Computed values

Be2CdSe3 (space group #43); r2SCAN (remark: signs depend on the cell's orientation); SHG coefficient d32: 10.6 pm/V; SHG coefficient d31: -10.5 pm/V; SHG coefficient d33: 0.53 pm/V
Cu3S3TeV (space group #160); r2SCAN (remark: signs depend on the cell's orientation); SHG coefficient d31: -18.9 pm/V; SHG coefficient d33: -12.1 pm/V; SHG coefficient d22: -3.68 pm/V
tetragonal BaO3Ti; r2SCAN (remark: signs depend on the cell's orientation); SHG coefficient d31: 11.4 pm/V; SHG coefficient d33: 7.97 pm/V
CSi (space group #156); r2SCAN (remark: signs depend on the cell's orientation); SHG coefficient d33: 9.45 pm/V; SHG coefficient d31: -5.52 pm/V; SHG coefficient d22: -4.77 pm/V